formula, symmetry, case, functional, remark, result
beta-Si3N4, P63/m, Pd on Si's site, DD-RSH-CAM, -, "d_min(Pd–N), q = -4 2.04 Å; off-center distance of the Pd dopant, charge state -4 0.74 Å"
w-aluminium nitride, -, Pd dopant on an Al site (Pd(Al)), r2SCAN meta-GGA, -, "d_min(Pd–N), q = +2 1.99 Å; off-center distance of the Pd dopant, charge state +2 0.11 Å; d_min(Pd–N), q = +1 2.02 Å; off-center distance of the Pd dopant, charge state +1 0.09 Å; d_min(Pd–N), q = 0 2.09 Å; off-center distance of the Pd dopant, charge state 0 0.00 Å"
sinoite (disilicon dinitride oxide), -, interstitial Pd (Pdᵢ), r2SCAN meta-GGA, this charge state isn't settled, "d_min(Pd–N), q = +2 2.12 Å"